Task: estimate the r2SCAN meta-GGA result for Br at the Se position (Br_Se) (next to 2 Mo and 1 Sn) in a sheet of tin molybdenum selenide (SnMoSe₄) (1/24 substitution).
Answer: calculated ε(lowest unoccupied) − ε(highest occupied) 0.000 eV

Task: estimate the MACE-MPA-0 (machine-learned potential) result for Mo at the Cr position (Mo_Cr) in Cr-Al compound CrAl₃ [I4/mmm] (1/8 substitution).
Answer: energy of substitution -0.58 eV

Task: estimate the BEEF-vdW result for Au at the Ga position (Au_Ga) (site 1 of 2) in α′-digallium trisulfide [Cc] (1/24 substitution).
Answer: calculated max. energy gap near EF 1.725 eV and calculated ε(lowest unoccupied) − ε(highest occupied) 0.153 eV
In experiments on undoped Ga2S3 (Cc), the band gap is 3.2 eV.

Task: estimate the GGA-PBEsol result for Sn at the Sb position (Sn_Sb) (site 2 of 3) in lanthanum manganese palladium antimonide (La₂MnPd₃Sb₄) [C222] (1/12 substitution) (remark: not the ground state).
Answer: electronic density of states near the Fermi level (within about 0.4 eV) 0.564 states/eV per atom, spin polarization around the Fermi energy -29.25 %, net magnetic moment of the simulation cell (spin only) 11.37 μ_B and maximum spin magnetic moment on a single atom 3.545 μ_B

Q: What does HSE06 hybrid DFT give for the Ti-Hf-Zr compound TiHf₅Zr₃ [P6̄2m]?
A: The calculated Eg is 0.00 eV.

Q: What does r2SCAN meta-GGA give for a (100) slab of calcium nickel germanide (CaNi₄Ge₆) [I4̄2m] (t_film = 9.4 Å)?
A: The work function is 4.46 eV.

Task: estimate the r2SCAN+rVV10 result for Pb at the In position (Pb_In) (site 1 of 2) in indium aluminum arsenide (In₂Al₅As₇) [R3m] (1/6 substitution) (remark: doubtful).
Answer: net magnetic moment of the simulation cell (spin only) 0.250 μ_B and maximum spin magnetic moment on a single atom 0.043 μ_B

Q: What does HSE06 hybrid DFT give for beryllium zinc selenide (BeZn₃Se₄) [P4̄3m]?
A: The calculated Eg is 2.92 eV.